PBEsol run on Na2HfBr2I4 [C2/m] finished: mean electronic relative permittivity = 4.129, long-wavelength refractive index (mean over directions) = 2.032